orthorhombic Pd4InSb [Pnma] was studied in r²SCAN, where its shear modulus equals 31 GPa and its Young's modulus (Y) equals 86 GPa.